DFT results

1. AgBiCl4, sheet, +2% uniaxial strain along a shortest lattice vector: GGA-PBEsol CBM effective mass 0.52 m_e
2. Na6Cl5I (space group Cmmm), (001) biaxial strain, ε = +1.5%: GGA-PBE CBM effective mass 0.37 m_e
3. Cd3Sc2SiO8 (space group Cm), at the lattice parameters of Cd3Ga2SiO8: DFT-LDA CBM effective mass 0.36 m_e
4. Ga2ScBN4 (space group Pm): GGA-PBEsol CBM effective mass 0.28 m_e
5. SnTe2O6 (space group Pa-3): GGA-PBE CBM effective mass 0.50 m_e
6. Sn3V2O8, atomically thin sheet, biaxial in-plane strain ε = +3.6%: GGA-PBE CBM effective mass 1.49 m_e
7. MgSn3O4 (space group P4mm), under 1 GPa: SCAN CBM effective mass 0.43 m_e
8. ZrSiO4 (space group P-4m2), at the lattice parameters of ZrTiO4: GGA-PBE CBM effective mass 0.26 m_e
9. Sr2ScNbO6 (space group I4/m), under uniaxial strain of +1.5% in the [100] direction: GGA-PBEsol (remark: doubtful: the result may have an error that comes from the set-up or the analysis) CBM effective mass 0.77 m_e
10. In2SiGeO7 (space group Cm), -1.6% uniaxial strain along [001]: GGA-PBE CBM effective mass 0.30 m_e
11. BaSrZr2O6 (space group Pmm2), under uniaxial strain of -2% in the [100] direction: GGA-PBEsol CBM effective mass 0.76 m_e
12. Cu2ZnTiSe4 (space group I-42m): GGA-PBE CBM effective mass 1.15 m_e